DFT results

| Crystal | Symmetry | Theory | Remark | Highest Γ-point phonon frequency [cm-1] |
|---|---|---|---|---|
| lanthanum lutetium oxide | P3m1, No. 156 | DFT-PBEsol | without LO-TO splitting | 528 |